Computed values

[PBE+U] CdMnCl4, 2D sheet, uniaxial strain of +2% in the sheet plane, transverse to the shortest primitive vector, no Poisson relaxation (remark: doubtful): hole eff. mass (directional harmonic avg.) = 1.134 m₀
[PBE] ordered Ba0.5Sr0.5HfO3 (space group P4/mmm), +2% (100) biaxial strain (remark: doubtful): hole eff. mass (directional harmonic avg.) = 1.201 m₀
[SCAN] YLuTa2O8 (space group P2), -1.2% (010) biaxial strain: hole eff. mass (directional harmonic avg.) = 2.032 m₀
[GLLB-SC] BaPbZr2O6 (space group Amm2), -3% (100) biaxial strain: hole eff. mass (directional harmonic avg.) = 1.129 m₀
[LAK] Mg3Zn3S5Se (space group P3m1): hole eff. mass (directional harmonic avg.) = 0.524 m₀
[PBE+D3] ordered In0.2Al0.8P0.5Sb0.5 (space group Cm), uniaxial strain ε = +4.5% along [010]: hole eff. mass (directional harmonic avg.) = 0.359 m₀
[LDA] ordered Ge0.2Si0.8C (space group I-4): hole eff. mass (directional harmonic avg.) = 0.492 m₀
[SCAN] LiAgTaNbO6 (space group R3), in the unit cell of NaLiTaNbO6 (remark: doubtful): hole eff. mass (directional harmonic avg.) = 1.939 m₀
[r²SCAN+D3(BJ)] AlB5N6 (space group P-62m), uniaxial strain ε = +1.5% along [1-100]: hole eff. mass (directional harmonic avg.) = 1.068 m₀, ΔE vs. the undeformed cell = 4.392 meV/atom, σ (uniaxial, tension positive) = 10.06 GPa
[PBEsol] ZnS (space group P63mc), +1% biaxial strain in the (0001) plane: hole eff. mass (directional harmonic avg.) = 0.361 m₀, ΔE vs. the undeformed cell = 1.707 meV/atom, average in-plane stress (σxx + σyy)/2 (tensile > 0) = 1.532 GPa [lab value: unstrained ZnS (phase not stated): hole mass = 0.59 m_e]
[PBEsol] Hf4SnO10 (space group C2/m) (remark: doubtful): hole eff. mass (directional harmonic avg.) = 0.860 m₀
[optB86b-vdW] Pb3Ti2SnO9 (space group Cm): hole eff. mass (directional harmonic avg.) = 0.657 m₀